DFT results

With LDA, we obtain for trigonal IO$_6$SrTl (P312) a volume of 15 Å³/atom.

With r²SCAN, we obtain for monoclinic Mo$_3$P$_6$Sb$_2$W (Cm) a volume of 16 Å³/atom.

With PET-MAD-S 1.6 (machine-learned potential), we obtain for tetragonal CsKIn$_2$Pb$_2$ intermetallic (P4mm) a shear modulus (Hill average) of 7.56 GPa, a Young's modulus (Hill average) of 19.72 GPa, an elastic constant C11 of 37.84 GPa, an elastic constant C12 of 11.64 GPa, an elastic constant C13 of 9.68 GPa and an elastic constant C33 of 20.38 GPa.

Calculations on Zr6FeCd5 (Immm) with SevenNet-l3i5 (machine-learned potential) (remark: without LO-TO splitting) yield a top optical phonon of 180 cm-1.

Calculations on rhombohedral rubidium gold fluoride (RbAuF$_6$) (R-3m) with rSCAN yield a theoretical smallest direct gap of 2.879 eV.

Calculations on hexagonal calcium magnesium germanide (CaMgGe) (P-62m) with GGA-PBEsol yield an energy of formation of -0.6 eV/atom.

With GGA-PBEsol, we obtain for tetragonal Hf$_2$TaVCr$_8$ intermetallic (P-4m2) a volume of 14 Å³/atom.

Calculations on orthorhombic barium palladium phosphide (BaPdP$_2$) (Cmcm) with PET-MAD-S 1.6 (machine-learned potential) (remark: without LO-TO splitting) yield a top optical phonon of 274 cm-1.

With r²SCAN-L, we obtain for hexagonal Ti$_3$Co$_2$Au$_3$ intermetallic (P-62m) (sheared by +1.12% between the [11-20] and [0001] axes) a density of states within about 0.2 eV of the Fermi level of 0.736 states/eV per atom.

Calculations on MoSeTe (P63mc) with r²SCAN+D3(BJ) yield a density of 7.358 g/cm³, a mean distance to the nearest neighbour of 2.597 Å, a lattice constant a of 3.418 Å, a lattice constant c of 13.50 Å and a mean distance from the Mo site to its 6 nearest neighbours of 2.625 Å.

Calculations on monoclinic Nb$_{12}$O$_{33}$W (biaxial ε$_∥$ = +1%, (100) plane) with RS-DDH yield a theoretical smallest direct gap of 3.838 eV.

With HSE06, we obtain for hexagonal Nb$_3$MoCo$_3$Al intermetallic (P-6m2) a density of states within about 0.2 eV of the Fermi level of 0.535 states/eV per atom.